r2SCAN run on Ca6Ga2O (Fm-3m) finished: formation energy from the elements = -0.90 eV atom⁻¹
r2SCAN run on Si2CN4 (Aea2), -4.5% biaxial strain in the (010) plane finished: ΔE vs. the undeformed cell = 31.37 meV per atom, average of the two in-plane principal stresses (tension taken as positive) = -8.791 GPa
r2SCAN run on HgPb2SnS4 (C2/m) (remark: doubtful: the gap is so narrow that the bands may be inverted) finished: mh* (harmonic average over directions) = 0.272 m0
SevenNet-l3i5 (machine-learned potential) run on lead nickel fluoride PbNi2F6 (P-31m) finished: bulk elastic modulus = 75 GPa
MACE-MPA-0 (machine-learned potential) run on Fe2Co9Pd intermetallic (P3m1) finished: elastic modulus C44 = 53.62 GPa, polycrystalline Poisson's ratio ν (Hill average) = 0.322, longitudinal sound speed in the polycrystalline material = 5.444 km/s, speed of sound (shear waves, polycrystal) = 2.791 km/s, Debye temperature from elastic constants = 410.3 K
N12 run on MnK2Cl4Br2 (I4/mmm), +2.4% uniaxial strain along [001] finished: net spin moment = 0.33 Bohr magnetons per atom
r2SCAN run on MnAg6Pt2 (Immm), spins alternating (001) planes (remark: doubtful: it includes the strain energy of another functional's geometry) finished: total energy relative to the ferromagnetically initialized calculation = -0.89 meV per Mn atom
PBEsol run on Ca2BiI (P4/mmm) finished: elastic modulus C33 = 99.37 GPa, elastic modulus C44 = 12.73 GPa, polycrystalline Poisson's ratio ν (Hill average) = 0.266, longitudinal sound speed in the polycrystalline material = 3.268 km/s, speed of sound (shear waves, polycrystal) = 1.844 km/s, Debye temperature from elastic constants = 190.6 K
TM run on Fe2Co intermetallic (P-3m1), -1.2% biaxial strain in the (0001) plane finished: mean density of states in a window of roughly ±0.2 eV centred on EF = 0.536 states/eV per atom, ⟨vF⟩ = 4.739 10⁵ m/s, spin polarization around the Fermi energy = -38.53 %, largest atomic spin magnetic moment = 2.514 Bohr magnetons
PBEsol run on indium bismuth sulfide InBiS2 (C2/m), at 6 GPa finished: cell length a = 16.34 angstrom, lattice parameter b = 3.622 angstrom, unit cell dimension c = 6.112 angstrom, ρ = 7.133 g/cm³, mean NN distance = 2.572 angstrom, smallest first-neighbour distance of sulfur = 2.533 angstrom
optB86b-vdW run on Ce2AsCl2I (P4mm) finished: net spin moment = 0.31 Bohr magnetons per atom
PET-MAD-S 1.6 (machine-learned potential) run on TiW2Al5 intermetallic (P4/mmm) finished: cell volume per atom = 15.2 Å³/atom
PET-OMat-S (machine-learned potential) run on ordered ScTe0.5S0.5 (R3m), +2% biaxial strain in the (10-10) plane, other dimensions held finished: ΔE vs. the undeformed cell = 10.45 meV per atom, average of the two in-plane principal stresses (tension taken as positive) = 3.663 GPa
PET-OMat-S (machine-learned potential) run on zirconium niobium aluminum carbide Zr3NbAl2C2 (P3m1) finished: Voigt–Reuss–Hill shear modulus = 89.67 GPa, E_Hill = 218.4 GPa, elastic modulus C11 = 250.0 GPa, elastic modulus C12 = 73.20 GPa, elastic modulus C13 = 68.35 GPa, elastic modulus C33 = 242.2 GPa
PBEsol run on Rb2K2ZnBi2 (R-3m) finished: elastic modulus C33 = 29.92 GPa, elastic modulus C44 = 2.97 GPa, polycrystalline Poisson's ratio ν (Hill average) = 0.296, longitudinal sound speed in the polycrystalline material = 2.235 km/s, speed of sound (shear waves, polycrystal) = 1.202 km/s, Debye temperature from elastic constants = 112.1 K
PBEsol run on HgZn5Se3Te3 (P3m1), +2.25% shear strain between [11-20] and [1-100] finished: theoretical minimum direct band gap = 0.188 eV
PBEsol run on Cu3IrCd8 (Pm-3m) finished: mean density of states in a window of roughly ±0.4 eV centred on EF = 0.396 states/eV per atom
PBEsol+D3 run on C6H12N2O4 (P-1), at 1 GPa finished: theoretical band gap = 3.05 eV
PBEsol run on Sr4N4ClF (C2) finished: mean density of states in a window of roughly ±0.2 eV centred on EF = 0.385 states/eV per atom
HSE06+D3 run on C5H9Br4Hg2NO2 (P1) finished: ρ = 3.983 g/cm³, mean NN distance = 1.457 angstrom, cell length a = 7.518 angstrom, lattice parameter b = 9.889 angstrom, unit cell dimension c = 10.81 angstrom, mean first-shell distance ⟨R⟩ for the Br site = 2.633 angstrom
r2SCAN run on Ga4B3As7 (R3m), +2% biaxial strain in the (0001) plane, other dimensions held finished: ΔE vs. the undeformed cell = 9.568 meV per atom, average of the two in-plane principal stresses (tension taken as positive) = 3.899 GPa
r2SCAN run on strontium phosphide SrP (P63/mmc), started as wurtzite finished: mean density of states in a window of roughly ±0.2 eV centred on EF = 1.657 states/eV per atom, ⟨vF⟩ = 1.848 10⁵ m/s, relative energy E_rel (reference: C2/m structure) = 446.8 meV per atom
SOGGA run on strontium mercury fluoride SrHgF4 (Cmcm) (remark: doubtful: it includes the strain energy of another functional's geometry) finished: formation energy from the elements = -2.52 eV atom⁻¹
PBEsol run on Y5LiIn4 intermetallic (P4/mmm), +2.4% uniaxial strain along [100], other dimensions held finished: mean density of states in a window of roughly ±0.2 eV centred on EF = 0.700 states/eV per atom, ΔE vs. the undeformed cell = 2.692 meV per atom, uniaxial stress σ (positive in tension) = 1.663 GPa